DFT results

Cd3ZnS4 (P3m1), Mn substituting for Zn (site 1 of 2), 1 in 6 by r2SCAN+rVV10 (remark: doubtful: it includes the strain energy of another functional's geometry) => ΔE_sub -0.41 eV
LaCr4Se8 (R-3m), V substituting for Cr (site 2 of 2), 1 in 8 by GGA-PBEsol => ΔE_sub -0.67 eV
Nb₂WS₆ (C2/m, no. 12), freestanding sheet, 1 layer by PBEsol+DMFT => largest lasting magnetic moment of any d shell in the paramagnetic regime 0.113 μB, maximum equal-time d-shell moment 1.662 μB, QP mass enhancement 1.043
orthorhombic mercury monoxide, Sn on the Hg site (SnHg), 1 in 16 by Hartree-Fock+SOC => calculated maximum gap around the Fermi energy 6.780 eV, calculated energy of the lowest unoccupied state relative to the highest occupied state 6.780 eV [experimental value: undoped HgO (montroydite, Pnma): band gap 1.9 eV]
A15 Nb3Si (Pm-3n), Li substituting for Nb, 1 in 24 by GGA-PBEsol => ΔE_sub 0.92 eV
MgAg₂TiS₄ (I-4, no. 82) by GGA-PBEsol => hole effective mass mh* harmonically averaged over directions 1.010 m_e, Voigt–Reuss–Hill shear modulus 11.77 GPa, modulus of elasticity (Hill average) 33.32 GPa, elastic stiffness c11 78.18 GPa, elastic stiffness c12 59.60 GPa, elastic stiffness c13 60.15 GPa
ScMnF₅ (C2/c, no. 15), neutral F-site vacancy (VF) (site 1 of 3), 28-atom cell by DD-RSH-CAM => calculated energy of the lowest unoccupied state relative to the highest occupied state 4.151 eV, total magnetization of the cell 19 μB, largest on-site spin moment 4.480 μB
Mg₄IrPtAl₂ (P-6m2, no. 187), (11-20) facet, 10.8 Å film by GGA-PBEsol => calculated electronic band gap 0.00 eV